Calculated properties

Within r2SCAN+rVV10, Bi1 Ca1 F1 S2 in P4/nmm, No. 129 is found to have a mean atomic volume of 21.2 Å3/atom.
Br4 Ce3 O4 Sc1 in Amm2, No. 38 was studied in r2SCAN+rVV10, where its electron effective mass m* equals 8.10 m_e.
Within r2SCAN, P1 S1 Y1 in Pnma, No. 62 is found to have a B0 of 85 GPa.
Cl4 Fe1 Tl2 in P2_1, No. 4 was studied in r2SCAN+U+rVV10, where its zz component of the Fe electric-field-gradient tensor in its principal axis system equals 18.9 ×10²¹ V/m² and its iron electric field gradient (EFG) asymmetry parameter equals 0.14.